Calculated properties

[HSE06-D3(BJ)//r²SCAN+rVV10] Cl/Si(100)-(2×1) with Cl-Si-Si-Cl dimers, etch step (*Si)2(*SiCl)SiCl → the surface without it + SiCl2(g) (SiCl2 leaving, with its neighbour's Cl; doped with As; As in place of a subsurface Si, two bonds from the site), 1.18 nm² slab model (remark: its k-points omit Γ, so the gap may be too wide; the saddle covers only part of the step): theoretical Eg of the thin slab at the TS, surface states included = 1.14 eV
[HSE06-D3(BJ)//r²SCAN+rVV10] α-cristobalite SiO2(101) surface with 4.9 single silanol groups/nm², reaction Zn-O-H* + Zr(NMe2)4 → Zn-O-Zr(NMe2)3* + HNMe2 (next cycle's ligand exchange; following O-H* + ZnMe2 → O-ZnMe* + CH4 and then O-ZnMe* + H2O → O-Zn(OH)* + CH4; the grafted Zn is bonded to one O and one OH of the surface), lateral cell size 1.63 nm²: theoretical pre-reaction bandgap of the thin slab with surface states included = 6.74 eV, highest occupied level of the slab relative to the vacuum level before the reaction = -8.38 eV, vacuum-aligned lowest empty level of the slab before the surface reaction = -1.64 eV, theoretical thin-slab Eg at the TS including surface states = 4.51 eV, theoretical E_gap (thin slab, incl. surface states, after reaction, any gas product removed) = 4.91 eV, E_HOMO − E_vac of the slab after the reaction step with any gaseous product removed = -5.77 eV